Calculated properties

K3Tl2Br5 in C2/m by HSE06 -> calculated least direct gap 4.45 eV, calculated band gap with spin-orbit coupling 4.16 eV, calculated least direct gap with spin-orbit coupling 4.16 eV